{"formula": "O vacancy in amorphous SiO2 stack with TaN(001) electrodes and 4.0 extra O per nm²", "case": "interface 1, 2.2 Å from the electrode's outermost plane, site bonded to 1 Si and 1 Ta, 8.0×10¹³ /cm²", "xc": "DFT (r2SCAN)", "remark": "one site in one model; in the electrode's N vacancy, the O ends in a void beside the site; not checked against measurements", "ΔE(O at this site → O interstitial inside the metal electrode), negative if downhill [eV]": 4.79, "energy change on transferring O from this site to a pre-existing N vacancy in the gate metal (negative if favorable) [eV]": 4.68}